Zr2GaS3 in P-3m1, No. 164, pressurized to 0.5 GPa by DFT (PBE) => volume 19.8 Å³/atom
Li2NbAsO6 in R3, No. 146 by DFT (PBE) => lattice constant a 5.097 Å, lattice constant c 14.24 Å, density 4.317 g/cm³, mean distance to the nearest neighbour 1.918 Å
bcc Fe in Im-3m by DFT (r2SCAN) => bulk modulus 182 GPa [observed: bulk modulus 167 GPa (α (bcc), 300 K)]
SnGeSi6 in R3m by GFN1-xTB (tight binding) => volume 23.2 Å³/atom
InB3P4 in P-43m, No. 215 by CHGNet 0.3.0+D3(BJ) (machine-learned potential) => volume 14.0 Å³/atom
LiMnZr2F11 in C2/m, No. 12 by PBE+U => formation energy -3.79 eV/atom
Zr2CP in P4/mmm, No. 123 by MACE-MPA-0 (machine-learned potential) (remark: without LO-TO splitting) => highest zone-center phonon 374 cm-1
TiTaNbC3 in P-3m1, No. 164, P-3m1 atomic arrangement with 33% mixed pairs by DFT (PBE) => formation energy -0.75 eV/atom
CdZnSSe in Cm, No. 8 by DFT-LDA (remark: doubtful: it includes the strain energy of another functional's geometry) => formation energy -0.64 eV/atom
alpha-Zr in P63/mmc, No. 194 by vdW-DF2 (remark: without LO-TO splitting) => highest zone-center phonon 149 cm-1
LaZn2 in P6/mmm by DFT (PBE) => density of states within about 0.2 eV of the Fermi level 0.827 states/eV per atom, mean Fermi velocity 4.020 10⁵ m/s
NbWCo6 in P-6m2, No. 187 by MACE-MPA-0 (machine-learned potential) => volume 11.9 Å³/atom
InGaSe2, 2D sheet, in the unit cell of InGaS2 by GLLB-SC => theoretical band gap 2.77 eV
Ga2Al2SbAs3 in Cm, No. 8 by DFT (PBE) => density 4.458 g/cm³, mean distance to the nearest neighbour 2.507 Å, lattice constant a 13.74 Å, lattice constant b 4.144 Å, lattice constant c 7.175 Å, β of the conventional cell 100.0 °
BaCaTi2O6 in P4/mmm, No. 123 by DFT (PBE) => theoretical band gap 1.83 eV
NiNbSe4, sheet by DFT (PBE) => work function 5.03 eV
YAlB2N4 in P3m1, No. 156 by DFT (PBEsol) => electron effective mass 1.59 m_e
CsGaSeTe in Fmmm by DFT (PBE) => volume 36.0 Å³/atom
MoReS4 in Pmma, No. 51, uniaxial strain ε = +3% along [010] by PBE+D3(BJ) => longest distance from S to its first shell of neighbours 2.426 Å, mean transverse strain -0.772 %
EuZnBr4 in I41/a, No. 88 by PBE+U => largest spin moment on one atom 6.740 μB
In3Sn in Cmmm, No. 65, +0.75% (010) biaxial strain by DFT-LDA (remark: without LO-TO splitting) => highest zone-center phonon 117 cm-1
RuMoN2 in P-3m1, No. 164 by MACE-MPA-0 (machine-learned potential) => lowest optical phonon at the zone centre (negative if imaginary) -183.6 cm⁻¹
MgCd2ZnSe4 in I-4, No. 82, +2.4% equibiaxial strain in (001), other strain components zero by HSE06@PBE => theoretical smallest direct gap 1.736 eV
cubic perovskite BaSnO3, +1.5% (111) biaxial strain by DFT (r2SCAN) => lattice constant a 4.165 Å, density 6.989 g/cm³, mean distance to the nearest neighbour 2.251 Å, shortest distance from Sn to its first shell of neighbours 2.083 Å, longest distance from Sn to its first shell of neighbours 2.083 Å, strain normal to the (111) plane -0.853 % [observed: unstrained BaSnO3 (Pm-3m): density 7.24 g/cm³; unstrained BaSnO3 (cubic, Pm-3m): a = 4.117 Å]